{"formula": "orthorhombic BeGeN2", "sg": "Pna21", "xc": "DFT (r2SCAN)", "hydrogenic donor binding energy [meV]": 66.8, "effective Bohr radius of a hydrogenic donor [Å]": 11.8, "ε_static (point-charge screening)": 9.1}